r²SCAN-D4/SMD//B3LYP-D4 with 12 explicit outer waters run on the aqueous equilibrium [MoF3(H2O)3] + F⁻ ⇌ [MoF4(H2O)2]⁻ + H2O (remark: the same calculation in ωB97M-V/SMD missed its lab check; the method's mean absolute error on like measurements is 1.9 log units) finished: binding constant expressed as log10 K at 25 °C = -2.0
r²SCAN-D4/SMD//B3LYP-D4 with 12 explicit outer waters run on anation of [FeCl(H2O)5]⁺ by Cl⁻ to yield [FeCl2(H2O)4] and H2O in aqueous medium (remark: the same calculation in ωB97M-V/SMD missed its lab check; the method's mean absolute error on like measurements is 1.9 log units) finished: binding constant expressed as log10 K at 25 °C = 0.6